Simulation summary

According to r²SCAN+U, Fe2NiO4 (space group Imma) has a site magnetic moment (max.) of 3.96 μB, a spontaneous magnetization of 0.32 T and an energy of the lowest non-ferromagnetic order relative to the ferromagnetic state of -187 meV per magnetic atom. In experiments on Fe2NiO4 (Fd-3m), the ordered moment is 4.73 μB (for Fe, octahedral site, neutron diffraction). In experiments on Fe2NiO4 (trevorite, Fd-3m), the saturation magnetisation is 0.339 T.